Computed values

Task: estimate the HSE06 result for MgTiIrGa in F-43m (remark: doubtful).
Answer: electron effective mass 1.39 electron masses

Q: What does r²SCAN+D3(BJ) give for Re2Se3Te in P-6m2?
A: The density of states within about 0.4 eV of the Fermi level is 0.527 states/eV per atom, the spin polarisation near the Fermi level is 54.05 % and the largest spin moment on one atom is 0.855 μB.

Q: What does HSE06+BSE give for montroydite (HgO) in Pnma (-1.6% uniaxial strain along [010])?
A: The median energy of the optical transitions is 5.462 eV.

Task: estimate the SCAN result for MgHg2Zn3Te6 in Pmm2 (remark: doubtful: it includes the strain energy of another functional's geometry).
Answer: formation energy -0.45 eV per atom